Simulation summary

Task: estimate the ωB97X-D3(BJ) result for gaseous As(O)H⁺ (doublet, rearranged, cation of: hydridooxoarsenic).
Answer: harmonic wave number ν̃ of vibration 1 of 3 in order of increasing energy 808 cm⁻¹, harmonic wave number ν̃ of vibration 2 of 3 in order of increasing energy 902 cm⁻¹ and harmonic wave number ν̃ of vibration 3 of 3 in order of increasing energy 3703 cm⁻¹